Computed values

With r2SCAN, we obtain for Sn6CrLa17O36 (P1) a shear modulus G of 32 GPa and a Young's modulus of elasticity of 83 GPa.
Calculations on AuSe2 (P21/m) with r2SCAN+rVV10 yield a net magnetic moment μ of 0.00 μB/atom.
Calculations on a (20-1)-oriented Bi3Pt2Sb surface (P21) with r2SCAN yield a surface formation energy of 0.76 J/m².
With r2SCAN, from the Fermi surface, we obtain for RhMnGe (Ima2) a mean intraband plasma frequency of 2.58 eV.
With r2SCAN, we obtain for V_Ga^× in Ga2Zr5C3 (R-3m) a change in net magnetic moment per vacancy of 0.06 μ_B.
Calculations on Fe9Ca4O17 (C2) with r2SCAN yield a particle elongation (Gibbs–Wulff construction) of 1.158, a Wulff shape flatness of 1.03, a percentage of total facet area from the dominant form in the equilibrium morphology of 26 %, an area-weighted mean surface energy from the Wulff construction of 1.07 J/m², an E_form (5 nm NP) of -2.000 eV atom⁻¹ and an equilibrium morphology sphericity of 0.92.
Calculations on a (001)-oriented CrFeY2O6 surface (P21/c) with r2SCAN+U yield a surface formation energy of 1.56 J/m².
With r2SCAN+rVV10, we obtain for WNb4Se10 (Cmcm) a density of 6.82 g/cm3, an energy relative to the most stable decomposition products of 13 meV atom⁻¹, a cohesive energy of 5.08 eV atom⁻¹ and an electronic DOS g(EF) of 0.45 per eV per atom.
With r2SCAN+U, we obtain for V2HfO6 (Pbcn) an E_form of -2.92 eV atom⁻¹.
Calculations on a (001)-oriented ThSbSe surface (P4/nmm) with r2SCAN yield a r2SCAN energy change on adsorption of NH3 without dissociation of -1.01 eV.
Calculations on AgC6N5H4 (P-1) with HSE06 yield a calculated bandgap of 4.01 eV.
Calculations on Ti4Ba3O9 (C2) with r2SCAN+U yield a volume of 13.5 Å^3/atom.